{"formula": "magnesium telluride", "sg": "#225", "case": "under biaxial strain of +0.5% in the (001) plane", "xc": "DFT-HSE06", "theoretical band gap [eV]": 0.99, "experiment": "unstrained MgTe (zincblende, F-43m): band gap 3.4 eV (direct, low temperature)"}
{"formula": "CuSc2Mg2", "sg": "#139", "case": "-1% uniaxial deformation along [100]", "xc": "DFT-PBEsol", "theoretical band gap [eV]": 0.00}
{"formula": "CuNiZn", "sg": "#74", "case": "lattice parameters set to MgNiCu values", "xc": "DFT-PBEsol", "theoretical band gap [eV]": 0.00}
{"formula": "SnAl2BaO6", "sg": "#164", "xc": "HSE06+D3(BJ)", "theoretical band gap [eV]": 2.69}